Computed values

## GaP, Ga vacancy defect, charge 0, spin 3/2, about Td symmetry, nucleus: P with 4 Ga at 2.36 to 2.38 Å, 3.9 Å from the atom with the most spin, mean of 12 alike
r²SCAN on HSE06 geometries results
remark: the isotropic part lacks core polarization
A_iso(³¹P): 13.9 MHz
dipolar ³¹P hyperfine coupling T (A∥ = A_iso + 2T): 5.54 MHz

## 4H-SiC, P–vacancy complex (P(Si)–Vac(C)), 4H polytype, charge 0, spin 1/2, on the quasi-cubic site of C and the quasi-cubic site of Si, about Cs symmetry, nucleus: P with 3 C at 1.85 to 1.86 Å, part of the defect, 3.13 Å from the atom with the most spin
DD-PBE0 on HSE06 geometries results
remark: the isotropic part lacks core polarization
A_iso(³¹P): -21.0 MHz
dipolar ³¹P hyperfine coupling T (A∥ = A_iso + 2T): -4.09 MHz

## InP, P vacancy defect, charge +2, spin 1/2, about C3v symmetry, nucleus: P with 4 In at 2.55 to 2.56 Å, 6.27 Å from the atom with the most spin, mean of 6 alike
PBEsol on HSE06 geometries results
remark: this charge is never the stable one; the isotropic part lacks core polarization; in a test radical the isotropic part was over 25% off the all-electron value
A_iso(³¹P): 13.5 MHz
dipolar ³¹P hyperfine coupling T (A∥ = A_iso + 2T): 1.13 MHz

## β-Si3N4, P–O complex (P(Si)–O(i)), charge 0, spin 1/2, about Cs symmetry, nucleus: P with 1 O at 1.49 Å and 3 N at 1.66 to 1.69 Å, part of the defect, 3.0 Å from the atom with the most spin
DD-PBE0 on HSE06 geometries results
remark: the isotropic part lacks core polarization
A_iso(³¹P): -1.03 MHz
dipolar ³¹P hyperfine coupling T (A∥ = A_iso + 2T): 0.87 MHz